PbIn₂CaCl₆ in #146 was studied in DFT-LDA, where its mh* (harmonic average over directions) equals 2.343 m_0.

Within DFT (PBEsol), Cd₂Ag₂I₃Cl₃ in #8 (remark: doubtful) is found to have a mh* (harmonic average over directions) of 0.727 m_0.

ThK₂I₅Br in #8 was studied in rVV10, where its mh* (harmonic average over directions) equals 1.027 m_0 and its largest normal-mode wavenumber at the simulation cell's Brillouin-zone center equals 164.5 1/cm.

Ba4S3Se in Pm-3m was studied in mBJ, where its mh* (harmonic average over directions) equals 0.714 m_0.

Within DFT (PBEsol), K2MnCl4Br2 in I4/mmm (remark: doubtful) is found to have a mh* (harmonic average over directions) of 1.175 m_0.

CdAg₂SiSeTe₃ in #8 was studied in DFT-LDA (remark: doubtful: the gap is so narrow that the bands may be inverted), where its mh* (harmonic average over directions) equals 0.269 m_0.

Within HISS, Sb2Te3 in P21/m (remark: doubtful) is found to have a mh* (harmonic average over directions) of 0.237 m_0. Experimentally, Sb2Te3 (R-3m) has a hole mass of 0.34 m_e (lower valence band, pocket principal axis m2).

AgSr₂As in #225 was studied in r2SCAN meta-GGA (remark: doubtful: the gap is so narrow that the bands may be inverted), where its mh* (harmonic average over directions) equals 0.114 m_0.